Simulation summary

r2SCAN run on intermetallic BaLaRh2In4 in Amm2 (remark: metallic, and in good metals electrons carry most of the heat) finished: Pugh ratio (K/G) = 2.40, speed of sound (longitudinal) = 3.49 km/s, transverse acoustic velocity = 1.81 km/s, mean sound velocity vm = 2.02 km/s, characteristic Debye temperature Θ = 208 K, minimal lattice thermal conductivity (k_min) = 0.47 W/(m·K)
r2SCAN+rVV10 run on lanthanum zinc antimonide La6ZnSb2 in P-62m (remark: metallic, and in good metals electrons carry most of the heat) finished: Pugh ratio (K/G) = 1.99, speed of sound (longitudinal) = 3.46 km/s, transverse acoustic velocity = 1.90 km/s, mean sound velocity vm = 2.12 km/s, characteristic Debye temperature Θ = 198 K, minimal lattice thermal conductivity (k_min) = 0.40 W/(m·K)
r2SCAN run on ScFe4In in F-43m (remark: metallic, and in good metals electrons carry most of the heat) finished: Pugh ratio (K/G) = 1.65, speed of sound (longitudinal) = 5.23 km/s, transverse acoustic velocity = 3.03 km/s, mean sound velocity vm = 3.36 km/s, characteristic Debye temperature Θ = 407 K, minimal lattice thermal conductivity (k_min) = 1.0 W/(m·K)
r2SCAN+rVV10 run on SrSn2Sb2 in R-3m (remark: metallic, and in good metals electrons carry most of the heat) finished: Pugh ratio (K/G) = 1.41, speed of sound (longitudinal) = 3.67 km/s, transverse acoustic velocity = 2.22 km/s, mean sound velocity vm = 2.45 km/s, characteristic Debye temperature Θ = 230 K, minimal lattice thermal conductivity (k_min) = 0.45 W/(m·K)
r2SCAN run on barium samarium zinc oxide BaSm2ZnO5 in Pnma finished: Pugh ratio (K/G) = 2.23, speed of sound (longitudinal) = 5.35 km/s, transverse acoustic velocity = 2.84 km/s, mean sound velocity vm = 3.17 km/s, characteristic Debye temperature Θ = 386 K, minimal lattice thermal conductivity (k_min) = 1.0 W/(m·K)
r2SCAN run on intermetallic Sr2Ca3Mg in Cmmm (remark: metallic, and in good metals electrons carry most of the heat) finished: Pugh ratio (K/G) = 1.95, speed of sound (longitudinal) = 3.68 km/s, transverse acoustic velocity = 2.03 km/s, mean sound velocity vm = 2.27 km/s, characteristic Debye temperature Θ = 192 K, minimal lattice thermal conductivity (k_min) = 0.35 W/(m·K)
r2SCAN run on intermetallic La3Ga8 in Immm (remark: metallic, and in good metals electrons carry most of the heat) finished: Pugh ratio (K/G) = 1.49, speed of sound (longitudinal) = 4.57 km/s, transverse acoustic velocity = 2.72 km/s, mean sound velocity vm = 3.01 km/s, characteristic Debye temperature Θ = 320 K, minimal lattice thermal conductivity (k_min) = 0.71 W/(m·K)
r2SCAN+rVV10 run on C7H13Cl3HgN2 in Cc finished: Pugh ratio (K/G) = 2.41, speed of sound (longitudinal) = 2.68 km/s, transverse acoustic velocity = 1.38 km/s, mean sound velocity vm = 1.55 km/s, characteristic Debye temperature Θ = 204 K, minimal lattice thermal conductivity (k_min) = 0.59 W/(m·K)
r2SCAN run on intermetallic HfMo2Mn9 in Cm (remark: metallic, and in good metals electrons carry most of the heat) finished: Pugh ratio (K/G) = 1.07, speed of sound (longitudinal) = 4.86 km/s, transverse acoustic velocity = 3.14 km/s, mean sound velocity vm = 3.44 km/s, characteristic Debye temperature Θ = 426 K, minimal lattice thermal conductivity (k_min) = 1.1 W/(m·K)
r2SCAN run on Ba2HfF8 in Pnma finished: Pugh ratio (K/G) = 2.02, speed of sound (longitudinal) = 3.89 km/s, transverse acoustic velocity = 2.12 km/s, mean sound velocity vm = 2.37 km/s, characteristic Debye temperature Θ = 288 K, minimal lattice thermal conductivity (k_min) = 0.76 W/(m·K)
r2SCAN+U run on VBO3 in P21/m finished: Pugh ratio (K/G) = 2.31, speed of sound (longitudinal) = 8.46 km/s, transverse acoustic velocity = 4.43 km/s, mean sound velocity vm = 4.96 km/s, characteristic Debye temperature Θ = 697 K, minimal lattice thermal conductivity (k_min) = 2.2 W/(m·K)
r2SCAN run on scandium palladium copper silicide ScPdCuSi2 in I-4m2 (remark: metallic, and in good metals electrons carry most of the heat) finished: Pugh ratio (K/G) = 2.36, speed of sound (longitudinal) = 6.12 km/s, transverse acoustic velocity = 3.18 km/s, mean sound velocity vm = 3.56 km/s, characteristic Debye temperature Θ = 427 K, minimal lattice thermal conductivity (k_min) = 1.1 W/(m·K)
r2SCAN run on CsCoC4O4 in I-4 finished: Pugh ratio (K/G) = 2.53, speed of sound (longitudinal) = 2.53 km/s, transverse acoustic velocity = 1.29 km/s, mean sound velocity vm = 1.44 km/s, characteristic Debye temperature Θ = 162 K, minimal lattice thermal conductivity (k_min) = 0.41 W/(m·K)
r2SCAN run on potassium gold germanide K4Au7Ge2 in R-3m (remark: metallic, and in good metals electrons carry most of the heat) finished: Pugh ratio (K/G) = 3.60, speed of sound (longitudinal) = 2.81 km/s, transverse acoustic velocity = 1.26 km/s, mean sound velocity vm = 1.43 km/s, characteristic Debye temperature Θ = 143 K, minimal lattice thermal conductivity (k_min) = 0.33 W/(m·K)
r2SCAN run on barium silver oxide BaAg2O4 in I41/a finished: Pugh ratio (K/G) = 3.15, speed of sound (longitudinal) = 4.58 km/s, transverse acoustic velocity = 2.16 km/s, mean sound velocity vm = 2.43 km/s, characteristic Debye temperature Θ = 293 K, minimal lattice thermal conductivity (k_min) = 0.81 W/(m·K)
r2SCAN run on intermetallic Ir3Ga7 in Im-3m (remark: metallic, and in good metals electrons carry most of the heat) finished: Pugh ratio (K/G) = 3.00, speed of sound (longitudinal) = 4.28 km/s, transverse acoustic velocity = 2.06 km/s, mean sound velocity vm = 2.31 km/s, characteristic Debye temperature Θ = 268 K, minimal lattice thermal conductivity (k_min) = 0.71 W/(m·K)
r2SCAN+rVV10 run on silver phosphide AgP15 in P-1 finished: Pugh ratio (K/G) = 1.36, speed of sound (longitudinal) = 4.55 km/s, transverse acoustic velocity = 2.77 km/s, mean sound velocity vm = 3.06 km/s, characteristic Debye temperature Θ = 334 K, minimal lattice thermal conductivity (k_min) = 0.75 W/(m·K)
r2SCAN+rVV10 run on Al2Te2Se in Imm2 finished: Pugh ratio (K/G) = 1.58, speed of sound (longitudinal) = 3.57 km/s, transverse acoustic velocity = 2.09 km/s, mean sound velocity vm = 2.32 km/s, characteristic Debye temperature Θ = 223 K, minimal lattice thermal conductivity (k_min) = 0.45 W/(m·K)
r2SCAN+rVV10 run on YSnBi in Cmcm (remark: metallic, and in good metals electrons carry most of the heat) finished: Pugh ratio (K/G) = 1.79, speed of sound (longitudinal) = 3.63 km/s, transverse acoustic velocity = 2.05 km/s, mean sound velocity vm = 2.28 km/s, characteristic Debye temperature Θ = 224 K, minimal lattice thermal conductivity (k_min) = 0.47 W/(m·K)
r2SCAN run on TlVTeO6 in P312 finished: Pugh ratio (K/G) = 2.49, speed of sound (longitudinal) = 3.98 km/s, transverse acoustic velocity = 2.04 km/s, mean sound velocity vm = 2.28 km/s, characteristic Debye temperature Θ = 272 K, minimal lattice thermal conductivity (k_min) = 0.72 W/(m·K)
r2SCAN run on vanadium molybdenum silicide VMoSi in P-62m (remark: metallic, and in good metals electrons carry most of the heat) finished: Pugh ratio (K/G) = 2.11, speed of sound (longitudinal) = 7.28 km/s, transverse acoustic velocity = 3.93 km/s, mean sound velocity vm = 4.38 km/s, characteristic Debye temperature Θ = 546 K, minimal lattice thermal conductivity (k_min) = 1.5 W/(m·K)
r2SCAN run on Mn2RhPd in Cmmm (remark: metallic, and in good metals electrons carry most of the heat) finished: Pugh ratio (K/G) = 2.18, speed of sound (longitudinal) = 5.19 km/s, transverse acoustic velocity = 2.77 km/s, mean sound velocity vm = 3.09 km/s, characteristic Debye temperature Θ = 379 K, minimal lattice thermal conductivity (k_min) = 1.0 W/(m·K)
r2SCAN+rVV10 run on gallium selenide GaSe2 in P-1 finished: Pugh ratio (K/G) = 2.22, speed of sound (longitudinal) = 2.94 km/s, transverse acoustic velocity = 1.56 km/s, mean sound velocity vm = 1.74 km/s, characteristic Debye temperature Θ = 175 K, minimal lattice thermal conductivity (k_min) = 0.39 W/(m·K)
r2SCAN run on intermetallic Zr5Fe in C2/m (remark: metallic, and in good metals electrons carry most of the heat) finished: Pugh ratio (K/G) = 2.46, speed of sound (longitudinal) = 4.71 km/s, transverse acoustic velocity = 2.42 km/s, mean sound velocity vm = 2.71 km/s, characteristic Debye temperature Θ = 292 K, minimal lattice thermal conductivity (k_min) = 0.70 W/(m·K)